Compound & Symmetry & Method & Remark & Enthalpy of mixing ΔH$_{mix}$ from the P$\bar{4}$3m end members Al$_3$GaAs$_4$ and GaB$_3$As$_4$ [meV/atom] \\
\hline
AlGaB2As4 & P-42m & PET-MAD-S 1.6 (machine-learned potential) & doubtful: the cell and its end members may not have kept one structure & 98.10 \\